rutile MgF2 (space group P42/mnm), In on Mg's site by HSE06 -> d_min(In–F), q = +1 2.05 Å, In displacement from the ideal lattice site, charge state +1 0.00 Å, d_min(In–F), q = -1 2.33 Å, In displacement from the ideal lattice site, charge state -1 0.37 Å
α-aluminium fluoride (space group No. 167), In incorporated on the Al sublattice by r2SCAN (remark: this charge state isn't settled) -> d_min(In–F), q = +1 1.98 Å, In displacement from the ideal lattice site, charge state +1 0.29 Å